Simulation summary

tetragonal InAlP2 (P-4m2), under biaxial strain of -0.8% in the (001) plane
functional: PBE
a: 4.011 Å
c-axis lattice parameter: 5.774 Å
density ρ: 3.643 g cm⁻³
average distance from each atom to its closest neighbor: 2.436 Å
shortest P–X distance (X in the first shell): 2.398 Å
longest P–neighbour distance in the first coordination sphere: 2.548 Å

σ-Ta2Al (P42/mnm), +1% uniaxial strain along [110]
functional: PBEsol
a: 9.887 Å
c-axis lattice parameter: 5.155 Å
density ρ: 12.82 g cm⁻³
average distance from each atom to its closest neighbor: 2.645 Å
shortest Ta–X distance (X in the first shell): 2.557 Å
longest Ta–neighbour distance in the first coordination sphere: 3.309 Å
lab value: unstrained Ta2Al (Nb2Al type, P42/mnm): a = 9.828, c = 5.232 Å; unstrained Ta2Al (P42/mnm): density 12.774 g/cm³ (X-ray)